Simulation summary

Crystal & Symmetry & Functional & Remark & Formation energy per atom [eV/atom] \\
\hline
NbTaSnSO5 & Cm & PBEsol & - & -2.13 \\
SnZn2Ba2As & P-6m2 & TPSS & doubtful: it includes the strain energy of another functional's geometry & -0.61 \\
LaHS2 & P21/m & r2SCAN & - & -1.66 \\
Ga3AlPBi3 & Pmm2 & HSE06 & - & -0.10 \\